| Formula | System | Functional | Remark | Activation energy for motion of an equal area of pristine domain wall [eV] |
|---|---|---|---|---|
| a vacancy of O at the 180° domain wall on (110) in polar orthorhombic (Pca21) HfO2 | with the tetragonal pattern reversed and the polar layers in register, charge +2, defect at (0.25, 0.75, 0.25) of the non-polar parent's cell, 3-fold O site, one defect per 73 Å² of wall, wall moving with oxygen crossing the cation plane | r2SCAN on r2SCAN+rVV10 geometries | not checked against measurements; depends on the cell's width | 0.283 |
| proton bonded to O at the 180° domain wall on (010) in polar orthorhombic (Pca2₁) Hf0.5Zr0.5O2 | no sign change of the tetragonal order parameter at the wall, polar sheets in register, layer-by-layer cation order along c, charge +1 defect at (x, y, z) = (0.25, 0.25, 0.25) of the nonpolar parent cell, 4-fold O site, one every 53 Å² of wall, O remains in its metal tetrahedron during wall migration | r2SCAN on r2SCAN+rVV10 geometries | not checked against measurements | 0.158 |
| (Al_Hf, V_O) defect pair at the 180° domain wall parallel to (100) in the polar orthorhombic Pca2₁ phase of Hf0.5Zr0.5O2 | with the tetragonal pattern reversed and the polar layers in register, cations ordered in planes that alternate along c, charge +1, defect at (0, 0, 0) and (0.25, -0.25, 0.25) of the non-polar parent's cell, 3-fold O site, one defect per 51 Å² of wall, wall moving with oxygen crossing the cation plane | r2SCAN on r2SCAN+rVV10 geometries | not checked against measurements | 0.105 |
| germanium substituting for aluminum at the 180-degree domain wall on (10-10) in wurtzite AlN | zigzag inversion domain wall IDB*, defect charge +1, one defect in every 93 Å² of wall plane, wall held planar throughout its motion | PBEsol on r2SCAN+rVV10 geometries | not checked against measurements | 2.868 |
| tantalum substituting for aluminum at the 180-degree domain wall on (10-10) in wurtzite AlN | zigzag inversion domain wall IDB*, defect charge +2, one defect in every 185 Å² of wall plane, wall held planar throughout its motion | r2SCAN on r2SCAN+rVV10 geometries | not checked against measurements | 6.017 |
| (Sr_Hf, V_O) defect pair at the 180° domain wall parallel to (010) in the polar orthorhombic Pca2₁ phase of HfO2 | no sign change of the tetragonal X2⁻ mode, polar layers in register, net charge 0, defect at fractional positions (0, 0, 0) and (0.25, -0.25, -0.25) of the nonpolar parent, O site with CN = 3, wall area 53 Å² per defect, wall migration by the shift-inside path (O stays in its cation tetrahedron) | r2SCAN on r2SCAN+rVV10 geometries | not checked against measurements | 0.282 |
| Sm in place of Hf at the 180° domain wall on (010) in polar orthorhombic (Pca21) Hf0.5Zr0.5O2 | with the tetragonal pattern reversed and the polar layers in register, which is locally Pbca, cations ordered in planes that alternate along c, charge -1, defect at (0, 0, 0) of the non-polar parent's cell, one defect per 53 Å² of wall, wall moving with oxygen crossing the cation plane | r2SCAN+rVV10 | not checked against measurements | 0.743 |
| N on the O sublattice at the 180° domain boundary on (010) in polar orthorhombic Hf0.5Zr0.5O2 (Pca2_1, No. 29) | with the tetragonal pattern kept and the polar layers in register, cations ordered in planes that alternate along c, at +1% biaxial strain across the polar axis, charge -1, defect at (0.25, 0.75, 0.25) of the non-polar parent's cell, 3-fold O site, one defect per 53 Å² of wall, wall moving with oxygen staying in its cation tetrahedron | HSE06 on r2SCAN+rVV10 geometries | not checked against measurements | 0.206 |
| Gd in place of Hf at the head-to-tail 90° domain wall on (011) in polar orthorhombic (Pca21) HfO2 | a twin that exchanges b and c, by the operation (a,c,b), charge -1, defect at (0, 0, 0) of the non-polar parent's cell, one defect per 74 Å² of wall, wall moving with oxygen staying in its cation tetrahedron | r2SCAN+rVV10 | not checked against measurements | 0.069 |
| F on the O sublattice at the 180° domain boundary on (010) in polar orthorhombic HfO2 (Pca2_1, No. 29) | tetragonal order parameter of equal sign on both sides, polar layers in registry, charge q = +1, defect at (0.25, 0.25, 0.25) referred to the nonpolar parent cell, O site (CN 4), 53 Å² of wall per defect, wall moves by O shifting within its tetrahedral cation cage | HSE06 on r2SCAN+rVV10 geometries | not checked against measurements | 0.254 |
| N on the O sublattice at the 180° domain boundary on (010) in polar orthorhombic HfO2 (Pca2_1, No. 29) | tetragonal order parameter of equal sign on both sides, polar layers in registry, charge q = -1, defect at (0.25, 0.75, 0.25) referred to the nonpolar parent cell, O site (CN 3), 53 Å² of wall per defect, wall moves by O shifting within its tetrahedral cation cage | HSE06 on r2SCAN+rVV10 geometries | not checked against measurements | 0.254 |
| hafnium substituting for aluminum at the 180-degree domain wall on (10-10) in wurtzite AlN | IDB* in the zigzag orientation, +4% equibiaxial strain transverse to the polarization, +1 charge state, 94 Å² of boundary per defect, propagation restricted to a planar wall | LDA on r2SCAN+rVV10 geometries | not checked against measurements | 1.817 |
| Sc in place of Ga paired with a vacancy of N at the 180° domain wall on (21-30) in wurtzite GaN | an IDB* with a kink every 2½ cells, whose step moves those kinks, charge +1, defect at (0.333, 0.667, 0) and (0.333, 0.667, -0.5) of the non-polar parent's cell, one defect per 87 Å² of wall | r2SCAN on r2SCAN+rVV10 geometries | not checked against measurements | 1.135 |
| (Al_Hf, V_O) defect pair at the 180° domain wall parallel to (010) in the polar orthorhombic Pca2₁ phase of HfO2 | no sign change of the tetragonal X2⁻ mode, polar layers in register, net charge +1, defect at fractional positions (0, 0, 0) and (-0.25, -0.25, 0.25) of the nonpolar parent, O site with CN = 3, wall area 53 Å² per defect, wall migration by the shift-inside path (O stays in its cation tetrahedron) | r2SCAN+rVV10 | not checked against measurements | 0.264 |
| Mg in place of Al at the 180° domain wall on (10-10) in wurtzite AlN | the zigzag inversion boundary IDB*, at +4% biaxial strain across the polar axis, charge -1, one defect per 94 Å² of wall, wall moving held flat | r2SCAN+rVV10 | not checked against measurements | 2.007 |
| (La_Hf, V_O) defect pair at the 180° domain wall parallel to (010) in the polar orthorhombic Pca2₁ phase of HfO2 | no sign change of the tetragonal X2⁻ mode, polar layers in register, net charge +1, defect at fractional positions (0, 0, 0) and (0.25, -0.25, 0.25) of the nonpolar parent, O site with CN = 3, wall area 53 Å² per defect, wall migration by the shift-inside path (O stays in its cation tetrahedron) | r2SCAN on r2SCAN+rVV10 geometries | not checked against measurements | 0.282 |
| Ti in place of Zn at the 180° domain wall on (21-30) in wurtzite ZnO | an IDB* with a kink every 2½ cells, whose step moves those kinks, charge +2, one defect per 89 Å² of wall | PBEsol on r2SCAN+rVV10 geometries | not checked against measurements | 0.482 |
| Fe in place of Ti paired with a vacancy of O at the head-to-tail 90° domain wall on (101) in tetragonal PbTiO3 | charge +1, defect at (0.5, 0.5, 0.5) and (1, 0.5, 0.5) of the non-polar parent's cell, one defect per 89 Å² of wall | r2SCAN+rVV10 | not checked against measurements; a lower bound | 0.043 |
| C on the O sublattice at the 180° domain boundary on (010) in polar orthorhombic Hf0.5Zr0.5O2 (Pca2_1, No. 29) | Pbca-type DW (tetragonal-mode reversal, no polar-layer shift), alternating (001) cation planes, charge state -2, 3-coordinate O site at (0.25, 0.75, 0.25) of the nonpolar parent, 53 Å² of DW per defect, DW migration with O crossing the cation plane | LDA on r2SCAN+rVV10 geometries | not checked against measurements | 0.766 |
| Pb vacancy at the 180° domain wall on (110) in tetragonal PbTiO3 | film lattice parameters a and b pinned to SrTiO3, defect charge -2, on site (0, 0, 0) of the non-polar prototype cell, one defect in every 91 Å² of wall plane | PBEsol on r2SCAN+rVV10 geometries | not checked against measurements | 0.330 |
| La in place of Hf paired with a vacancy of O at the 180° domain wall on (010) in polar orthorhombic (Pca21) Hf0.5Zr0.5O2 | with the tetragonal pattern reversed and the polar layers in register, which is locally Pbca, cations ordered in planes that alternate along c, charge +1, defect at (0, 0, 0) and (0.25, -0.25, 0.25) of the non-polar parent's cell, 3-fold O site, one defect per 53 Å² of wall, wall moving with oxygen crossing the cation plane | r2SCAN on r2SCAN+rVV10 geometries | not checked against measurements | 0.774 |
| substitutional Er on the Li site at the 180° (11-20) domain wall of LiNbO3 (R3c) | on the Y wall with the defect in charge state +2 at (0.25, 0.25, 0.25) of the paraelectric parent's rhombohedral cell, one defect every 82 Å² of wall | LDA on r2SCAN+rVV10 geometries | not checked against measurements | 0.141 |
| missing N atom at the 180° domain boundary on (10-10) in wurtzite-phase GaN | zigzag inversion domain wall IDB*, defect charge +1, one defect in every 99 Å² of wall plane, wall held planar throughout its motion | LDA on r2SCAN+rVV10 geometries | not checked against measurements | 3.459 |
| F_O substitutional defect at the 180° DW on (100) in tetragonal PbTiO3 | biaxially clamped to SrTiO3 along a and b, defect charge state +1, located at (0.5, 0, 0.5) of the paraelectric parent cell, periodic wall area 65 Å² per defect, wall moved without bending | r2SCAN+rVV10 | not checked against measurements | 0.317 |